## BaN₃Br [P2₁/m, No. 11]
DFT (LDA) results
remark: doubtful: it includes the strain energy of another functional's geometry
ΔE_f: -1.1 eV/atom

## MnNi₃Ga [C2/c, No. 15]
SOGGA results
remark: doubtful: it includes the strain energy of another functional's geometry
ΔE_f: -0.3 eV/atom

## Mg₂GeO₄ [Fd3̄m, No. 227]
r2SCAN+D3(BJ) results
ΔE_f: -2.7 eV/atom

## In₂Ga₂BNP₄ [Cm, No. 8]
DFT-PBEsol results
ΔE_f: -0.1 eV/atom

## In4Pb3GeTe4 [Pm]
DFT (r2SCAN) results
remark: doubtful: it includes the strain energy of another functional's geometry
ΔE_f: -0.2 eV/atom

## SnPb₂TeO₄Br₂ [Amm2, No. 38]
DFT-PBEsol results
ΔE_f: -1.2 eV/atom

## Li₄Sr₄BiSb₃ [I4mm, No. 107]
DFT-PBEsol results
ΔE_f: -0.9 eV/atom

## CsRbTlSb [Imm2, No. 44]
DFT (r2SCAN) results
ΔE_f: -0.4 eV/atom

## PtZn₃ [Pmmn, No. 59]
MACE-MPA-0 (machine-learned potential) results
ΔE_f: -0.4 eV/atom

## BaIrGa₂ [R3̄m, No. 166]
DFT-PBEsol results
ΔE_f: -0.5 eV/atom

## Bi₃InS₆ [P2₁/m, No. 11]
DFT (r2SCAN) results
remark: doubtful: it includes the strain energy of another functional's geometry
ΔE_f: -0.5 eV/atom

## VPt₁₂Pd₃ [P4/mmm, No. 123]
DFT (LDA) results
remark: doubtful: it includes the strain energy of another functional's geometry
ΔE_f: -0.1 eV/atom

## Cs₅CuSb₂ [R3̄m, No. 166]
DFT (LDA) results
remark: doubtful: it includes the strain energy of another functional's geometry
ΔE_f: -0.4 eV/atom

## Sr₂SnSbP [Cm, No. 8]
LAK results
remark: doubtful: it includes the strain energy of another functional's geometry
ΔE_f: -0.8 eV/atom

## Ti₃CrRu₄ [P4/mmm, No. 123]
hybrid DFT (HSE06) results
remark: doubtful: it includes the strain energy of another functional's geometry
ΔE_f: -0.7 eV/atom

## Ba₄LaO₅ [I4, No. 79]
hybrid DFT (HSE06) results
remark: doubtful: it includes the strain energy of another functional's geometry
ΔE_f: -2.6 eV/atom